Simulation summary

formula, symmetry, theory, result
Cs3Au2Br, Immm, hybrid DFT (HSE06), lowest q = 0 optical phonon frequency ν_opt (minus sign if imaginary) 26.34 1/cm
ZrGeO4, "I4_1/a, #88", hybrid DFT (HSE06), theoretical Eg 5.78 eV